Compound, Symmetry, System, Method, Remark, Result
lutetium pyrogermanate(110) surface, C2/m, 16.1 Å thick film, hybrid DFT (HSE06), -, surface energy 0.96 J/m^2
ZrMn₆GaSn₅, P6̄m2, "neutral Snᵢ, relative to the pure elements, supercell of 39 atoms", r²SCAN+rVV10, doubtful: it includes the strain energy of another functional's geometry, formation enthalpy 2.66 eV
scandium(III) selenide(010) surface, Fddd, 10.7 Å thick film, DFT (r2SCAN), -, surface energy 0.47 J/m^2
Y₂C₃N₆, C2/m, -, DD-r²SCANH, -, calculated largest gap near EF 4.384 eV; calculated energy gap between occupied and unoccupied states 4.384 eV
L12 Ni₃Fe, -, "Ga_Fe, substituted fraction x = 1/8", DFT (LDA), -, DOS within ~0.4 eV of EF 0.949 states/eV per atom; spin polarization near the Fermi level -50.50 %; total magnetic moment per cell 32.63 μ_B; highest spin magnetic moment among all atomic sites 2.756 μ_B
Pb₅S₃SeTe(100) surface, Imm2, 4.3 Å thick film, DFT (LDA), -, valence band maximum below the vacuum level 4.62 eV
Ta₂WMo(110) surface, P4/mmm, 6.8 Å thick film, BEEF-vdW, doubtful: it includes the strain energy of another functional's geometry, surface energy 3.01 J/m^2
IrRhGe₄(010) surface, I4₁/amd, 8.3 Å thick film, HSE03+SOC, -, DOS within ~0.2 eV of EF 0.401 states/eV per atom